Simulation summary

| Crystal | Case | Functional | Remark | Result |
|---|---|---|---|---|
| adlayer of MoCp on Si-terminated Mo3Si(110) | surface cell area 2.03 nm² | r2SCAN+rVV10//rev-vdW-DF2 | not checked against measurements; lies above a mixture of thinner and denser layers in rev-vdW-DF2 | mean energy of formation per adsorbate from Mo(s), CH4(g) and H2(g) at 2.5 per nm² 5.18 eV |
| an adlayer of atomic Al on Al-terminated Al3Ta(110) | 1.4 nm² cell | rev-vdW-DF2 | not checked against measurements; lies above a mixture of thinner and denser layers in rev-vdW-DF2 | average formation energy per adsorbate with respect to solid Al, 15.1 adsorbates/nm² 0.02 eV |
| Cu adatoms on Cu(111) | surface cell area 0.9 nm² | RPBE//rev-vdW-DF2 | not checked against measurements; lies above a mixture of thinner and denser layers in rev-vdW-DF2 | average formation energy per adsorbate with respect to solid Cu, 20.0 adsorbates/nm² 0.23 eV |
| an adlayer of MoCp on Mo(111) | 1.55 nm² cell | r2SCAN+rVV10//rev-vdW-DF2 | not checked against measurements; at best metastable in rev-vdW-DF2; a forced packing, past saturation | mean energy of formation per adsorbate from Mo(s), CH4(g) and H2(g) at 5.8 per nm² 6.32 eV |
| an adlayer of atomic F on Ni(111) | 0.85 nm² cell | optB88-vdW//rev-vdW-DF2 | not checked against measurements | average formation energy per adsorbed species at 16.5 per square nanometre, relative to F2 in the gas phase -2.40 eV; average formation energy per adsorbed species at 18.9 per square nanometre, relative to F2 in the gas phase -2.25 eV |
| layer of N adatoms on the Si-terminated (111) surface of NiSi2 | surface cell area 1.15 nm² | optB88-vdW//rev-vdW-DF2 | not checked against measurements; the surface itself rearranges; may be far too high, as forms that rebuild the surface were set aside | average formation energy per adsorbed species at 9.5 per square nanometre, relative to N2 in the gas phase -0.33 eV |
| β-Mo2N(001) slab with a layer of H adatoms on its Mo/N-terminated surface | surface cell area 1.08 nm² | rev-vdW-DF2 | not checked against measurements | average formation energy per adsorbed species at 0.9 per square nanometre, relative to H2 in the gas phase -0.47 eV; average formation energy per adsorbed species at 3.7 per square nanometre, relative to H2 in the gas phase -0.45 eV; average formation energy per adsorbed species at 5.6 per square nanometre, relative to H2 in the gas phase -0.41 eV; average formation energy per adsorbed species at 7.4 per square nanometre, relative to H2 in the gas phase -0.40 eV; average formation energy per adsorbed species at 11.1 per square nanometre, relative to H2 in the gas phase -0.35 eV; average formation energy per adsorbed species at 13.0 per square nanometre, relative to H2 in the gas phase -0.29 eV |
| CN(ads) on RhAl(110), mixed Al–Rh termination | surface cell area 1.01 nm² | r2SCAN+rVV10//rev-vdW-DF2 | not checked against measurements; at best metastable in rev-vdW-DF2; lies above a mixture of thinner and denser layers in rev-vdW-DF2; may be far too high, as forms that rebuild the surface were set aside | average formation energy per adsorbate at a coverage of 12.9 nm⁻², relative to gas-phase CH4, NH3 and H2 3.77 eV |